Q: What does HSE give for a neutral vacant Sn site in SnPbLa2O6 (space group R3) (simulation box of 40 atoms)?
A: The computed largest energy gap near the Fermi level is 1.931 eV and the computed energy of the lowest unoccupied state relative to the highest occupied state is 1.931 eV.

Task: estimate the HSE result for Ti3SiGe5 (space group C2).
Answer: formation energy per atom -0.43 eV atom⁻¹

Task: estimate the HSE result for a neutral vacant F site (site 5 of 5) in Pd2F5 (space group P-1) (simulation box of 28 atoms) (remark: doubtful: the result may owe much to the strain of another method's geometry).
Answer: density of electronic states g(E) within roughly 0.4 eV on either side of the Fermi level 0.220 states/eV per atom

Q: What does HSE give for CuNiF6(11-20) (space group R-3) (9.7 Å thick film) (remark: doubtful: the run may have ended in a false, metastable or unconverged electronic or spin state)?
A: The ionisation energy is 10.70 eV.

Q: What does GGA-PBEsol give for TaIr4Al5 (space group P4/mmm)?
A: The formation energy per atom is -0.79 eV atom⁻¹.

Q: What does GGA-PBEsol give for a neutral vacant P site in LaPSe (space group Pnma) (supercell size: 24 atoms, reference: pure elements)?
A: The formation energy is 1.37 eV.

Q: What does r²SCAN give for MoNb2ZrN4 (space group P3m1)?
A: The density of electronic states g(E) within roughly 0.4 eV on either side of the Fermi level is 0.348 states/eV per atom.

Task: estimate the vdW-DF3-opt1 result for Ta substituting for Pt (11-fold site) in Pt2Si (space group P31m) (1 out of 18) (remark: doubtful: it includes the strain energy of another functional's geometry).
Answer: substitution energy E_sub 0.42 eV

Q: What does GGA-PBEsol give for a neutral Te interstitial in Sc4GaTe2Se (space group P2/m) (32-atom cell, from the pure elements) (remark: doubtful: a label or description may not fit the structure that was computed)?
A: The formation energy is 1.76 eV.

Q: What does r²SCAN give for a slab cut parallel to the (001) plane of RhNb (approx. thickness 11 Å, V instead of the outermost Nb)?
A: The net spin moment is 0.42 μ_B/atom.

Task: estimate the B1WC result for Sb substituting for In in InP (1 out of 16).
Answer: computed energy of the lowest unoccupied state relative to the highest occupied state 0.791 eV

Task: estimate the MS-PBEl result for GaZnIrTi (space group F-43m) (remark: doubtful: it includes the strain energy of another functional's geometry).
Answer: formation energy per atom -0.55 eV atom⁻¹

Task: estimate the HSE result for Br substituting for Se (next to 2 Cu and 2 Rh) in RhCu2Se4 (space group P2/m) (1 out of 16).
Answer: substitution energy E_sub -0.32 eV

Q: What does HSE give for Zn4Mg6Sr (space group P-6m2) (remark: doubtful)?
A: The density of electronic states g(E) within roughly 0.4 eV on either side of the Fermi level is 0.315 states/eV per atom.

Task: estimate the EAM (force field) result for Al3Fe (space group P4_2/mnm).
Answer: volume per atom 17.8 A^3/atom

Q: What does EAM (force field) give for Pd3CoFe2(110) (space group P4/mmm) (5.6 Å thick film)?
A: The surface energy γ is 1.73 J m⁻².

Q: What does r2SCAN+D3(BJ) give for Pt substituting for Ta (13-fold site) in Ta2Se (space group P4/nmm) (1 out of 16)?
A: The unit cell dimension a is 3.363 Å, the c-axis lattice parameter is 10.04 Å, the doped-site bond distance d_avg, averaged over the 13 nearest neighbours is 2.987 Å and the ΔV/V (per-atom volumes) is 1.239 %.

Task: estimate the HSE result for Sn substituting for Ge (3-fold site) in PtLaGe2 (space group P2_1/m) (1 out of 16).
Answer: density of electronic states g(E) within roughly 0.4 eV on either side of the Fermi level 0.309 states/eV per atom

Q: What does r2SCAN+D3(BJ)+SOC give for the (010) surface of BaWN3 (space group C2/m) (3.9 Å film)?
A: The conduction band minimum below the vacuum level is 1.77 eV.

Q: What does MVS give for a neutral O interstitial in Mg2YAg (space group Cmcm) (32-atom cell)?
A: The density of electronic states g(E) within roughly 0.4 eV on either side of the Fermi level is 0.510 states/eV per atom.

Task: estimate the PET-MAD-S 1.6 (machine-learned potential) result for ZnCaBa(010) (space group C2/m) (8.8 Å thick film).
Answer: surface energy γ 0.45 J m⁻²

Q: What does GGA-PBEsol give for AlHg2AgS4 (space group I-42m)?
A: The elastic stiffness constant C33 is 76.84 GPa, the elastic stiffness constant C44 is 24.35 GPa, the ν (Hill average) is 0.376, the aggregate compressional wave velocity VP is 3.876 km s⁻¹, the transverse sound velocity vt of the polycrystalline aggregate is 1.728 km s⁻¹ and the Debye temperature ΘD from the average sound velocity is 204.4 K.

Task: estimate the GGA-PBEsol result for CrNbHfN3 (space group C2/m) (remark: not the ground state).
Answer: Nb–neighbour distance averaged over the 6 closest atoms 2.196 Å

Q: What does PET-OMAD-S (machine-learned potential) give for Ta substituting for Sc (8-fold site) in Ir5Sc4Y (space group P4/mmm) (1 out of 16)?
A: The substitution energy E_sub is 0.88 eV.

Task: estimate the r²SCAN result for vanadium substituting for Ag in α-GaAgO2 (space group R-3m) (1 out of 7).
Answer: total spin moment ms of the cell 2.074 Bohr magnetons

Q: What does MACE-MPA-0 (machine-learned potential) give for Sr substituting for Ba in BaN6 (space group P2_1/m) (1 out of 4)?
A: The substitution energy E_sub is 0.09 eV.

Task: estimate the HSE result for SrRu2O6 (space group P-31m) (remark: doubtful).
Answer: computed energy of the lowest unoccupied state relative to the highest occupied state 0.181 eV

Task: estimate the r2SCAN+D4 result for a neutral vacant Na site in ZnNaSO4F (space group C2/c) (simulation box of 32 atoms).
Answer: total spin moment ms of the cell 1 Bohr magnetons and maximum spin magnetic moment on a single atom 0.058 Bohr magnetons

Q: What does HSE give for a slab cut parallel to the (100) plane of Rb2PBr5 (thickness ≈ 12 Å, indices referred to the ordered cell, I substituted for the outermost Br)?
A: The conduction band minimum below the vacuum level is 3.44 eV.

Task: estimate the MACE-MPA-0 (machine-learned potential) result for a neutral interstitial C atom in Ni2RhHf (space group P4/mmm) (supercell size: 32 atoms, reference: pure elements).
Answer: formation energy 0.42 eV

Q: What does GGA-PBEsol give for the (10-10) surface of Ca3PdIn3Ge2 (space group P-62m) (12.6 Å film)?
A: The computed bandgap energy is 0.00 eV.

Q: What does r²SCAN give for La2MgCa (space group P4mm)?
A: The formation energy per atom is -0.02 eV atom⁻¹.